Calculated properties

OFR2 run on Ga₂Al₃PN₄ (#160) finished: theoretical band gap Eg = 0.00 eV
SevenNet-0 (machine-learned potential) run on Co₈N (#225) finished: volume = 10.5 Å^3/atom
hybrid DFT (HSE06) run on Hf₂TaNbSiGe (#15) finished: volume = 18.0 Å^3/atom
DFT (PBEsol) run on LaSbS₂F₂ (#31), biaxially strained by +1.5% in the (001) plane finished: strain energy = 2.907 meV/atom, average in-plane stress (tensile positive) = 1.623 GPa
MACE-MPA-0 (machine-learned potential) run on FeB-type TiSi (#62), biaxially strained by -1% in the (001) plane finished: volume = 14.5 Å^3/atom
DFT (PBEsol) run on SnPb₂CGe₂ (#119) finished: bulk modulus B = 56 GPa
DFT (r2SCAN) run on CrNbWN₃ (#156) (remark: not the ground state; doubtful) finished: lowest zone-center optical phonon frequency (negative if imaginary) = 128.3 cm^-1
r2SCAN0 run on Y₂S₂Te (#71) finished: theoretical lowest direct bandgap = 3.870 eV
DFT (LDA) run on MgHgS₂ (#31) (remark: without LO-TO splitting) finished: highest phonon wavenumber at q = 0 (without LO–TO splitting) = 352 cm^-1
MS0 run on NiIr₇ (#225) finished: volume = 13.5 Å^3/atom
AFQMC run on LiI (#194) finished: crystal binding energy relative to isolated atoms = 2.913 eV per atom [experiment: LiI (Fm-3m): cohesive energy = 544 kJ/mol (sum over several changes of state)]
DFT (LDA) run on KGaSnSeS3 (P1) finished: isotropic shear modulus μ (Hill approximation) = 11.67 GPa, VRH-averaged elastic modulus E = 29.23 GPa, Poisson's ratio from the Hill-averaged bulk and shear moduli = 0.252, vL (polycrystal) = 3.123 km s⁻¹, polycrystalline shear wave velocity = 1.798 km s⁻¹